DFT results

| Compound | Space group | System | Theory | Remark | Result | lab value |
|---|---|---|---|---|---|---|
| Sr<sub>2</sub>ZrPbO<sub>6</sub> | P4/mmm | - | DFT-LDA | doubtful: it includes the strain energy of another functional's geometry | formation energy from the elements -2.83 eV atom⁻¹ | - |
| ordered Ga<sub>0.6</sub>Al<sub>0.4</sub>Sb | I-4m2 | - | AM05 | - | cell volume per atom 29.3 Å³/atom | - |
| Hf<sub>2</sub>Nb<sub>2</sub>CrN<sub>5</sub> | I4/mmm | -1.2% biaxial strain in the (001) plane | DFT (r2SCAN) | - | calculated band-gap energy 0.00 eV | - |
| VNiSi | F-43m | - | SevenNet-0 (machine-learned potential) | - | shear modulus (VRH average) 39.43 GPa; E<sub>Hill</sub> 109.9 GPa; C<sub>11</sub> 215.0 GPa; C<sub>12</sub> 149.0 GPa; C<sub>44</sub> 44.44 GPa; Poisson's ratio (Hill) 0.393 | - |
| Ca<sub>4</sub>ZnO<sub>5</sub> | I4/m | - | DFT (PBE) | - | mass per unit volume 3.796 g cm⁻³; mean nearest-neighbour distance 2.309 Å; a-axis lattice constant 7.476 Å; unit-cell edge length c 4.785 Å; mean distance between the calcium site and the 6 closest atoms 2.388 Å | - |
| AuSn<sub>4</sub> | Ccce | - | PW91 | doubtful: it includes the strain energy of another functional's geometry | formation energy from the elements -0.03 eV atom⁻¹ | AuSn4 (phase not stated): formation enthalpy -9.25 kcal/mol (298.15 K) |
| L12 Pt3Fe | Pm-3m | - | DFT (PBEsol) | - | a-axis lattice constant 3.856 Å; mass per unit volume 18.56 g cm⁻³; mean nearest-neighbour distance 2.727 Å | a = 3.86 Å (L1_2 cubic), density 18.42 g/cm³ (isoferroplatinum, calculated from X-ray cell) |
| MgSbF<sub>5</sub> | P2<sub>1</sub>/c | - | DFT (PBE) | - | a-axis lattice constant 5.642 Å; unit cell dimension b 10.16 Å; unit-cell edge length c 8.123 Å; mass per unit volume 3.963 g cm⁻³; mean nearest-neighbour distance 2.006 Å; lattice parameter β (conventional cell) 119.8 deg | - |
| Cu3VO4 | I-42m | - | DFT (r2SCAN) | - | cell volume per atom 11.5 Å³/atom | - |
| Ru2NF2Cl | Pmmm | - | DFT (PBEsol) | - | mass per unit volume 5.985 g cm⁻³; mean nearest-neighbour distance 2.080 Å; a-axis lattice constant 2.976 Å; unit cell dimension b 4.008 Å; unit-cell edge length c 6.735 Å; mean distance between the ruthenium site and the 4 closest atoms 1.989 Å | - |
| In<sub>2</sub>AgZn | Fm-3m | on the lattice of Mg2AgZn | DFT (PBE) | - | mean nearest-neighbour distance 2.875 Å; mean distance between the indium site and the 8 closest atoms 2.875 Å | - |
| CdCuAl<sub>2</sub> | P-3m1 | - | PET-MAD-S 1.6 (machine-learned potential) | - | lowest zone-centre optic mode frequency (negative when imaginary) 47.43 cm^-1 | - |
| MoCoNi<sub>2</sub> | Pmmm | - | SevenNet-0 (machine-learned potential) | not the ground state | shear modulus (VRH average) 64.12 GPa; E<sub>Hill</sub> 176.1 GPa; highest phonon frequency at q = 0 for the cell used in the calculation 274.9 cm^-1 | - |
| MgLi<sub>2</sub>SiO<sub>4</sub> | P-3m1 | - | DFT (PBE) | - | mass per unit volume 2.433 g cm⁻³; mean nearest-neighbour distance 1.815 Å; a-axis lattice constant 3.000 Å; unit-cell edge length c 11.41 Å; average first-shell bond length around the Li site 1.646 Å | - |
| ordered Si<sub>0.5</sub>Ge<sub>0.5</sub> | I-4m2 | - | MACE-MPA-0 (machine-learned potential) | - | cell volume per atom 17.3 Å³/atom | - |
| TaW<sub>6</sub> | C2/m | -1.2% biaxial strain in the (001) plane | EAM (force field) | - | energy difference ΔE with respect to the unstrained lattice 7.485 meV/atom; average in-plane normal stress (+ tensile, − compressive) -6.272 GPa | - |
| sodium selenate | Fddd | +1.6% uniaxial strain along [001] | hybrid DFT (HSE06) | - | calculated band-gap energy 5.24 eV | - |
| CoAgCu2 | Pmm2 | +1.6% uniaxial strain along [001], other dimensions held | AM05 | - | net spin moment 0.38 μ_B/atom | - |
| YSc<sub>2</sub>AlN<sub>4</sub> | Cm | - | PET-MAD-S 1.6 (machine-learned potential) | without LO-TO splitting | highest Γ-point phonon frequency 704 cm^-1 | - |
| PbGeSe3 | P3m1 | - | r2SCAN+rVV10 | doubtful: it relaxed to a cell whose proportions differ from the given one's by over 8% | density of states within about 0.2 eV of the Fermi energy 0.281 states/eV per atom | - |
| GeSi5 | P2/m | at 2 GPa | DFT (PBEsol) | without LO-TO splitting | highest Γ-point phonon frequency 513 cm^-1 | - |
| indium bismuthide | F-43m | - | DFT (PBE) | - | a-axis lattice constant 6.855 Å; mass per unit volume 6.677 g cm⁻³; mean nearest-neighbour distance 2.968 Å; minimum first-shell coordination distance d<sub>min</sub> of In 2.968 Å; maximum distance from In to its first-shell neighbors 2.968 Å | - |
| cubic strontium hafnate | - | - | GW (G0W0@LDA) | - | calculated band-gap energy 5.79 eV | band gap 6.1 eV (cubic perovskite) |
| Mn3CoNi4 | Cmmm | - | MEAM (force field) | doubtful: it relaxed to a cell whose proportions differ from the given one's by over 8%; without LO-TO splitting | highest Γ-point phonon frequency 283 cm^-1 | - |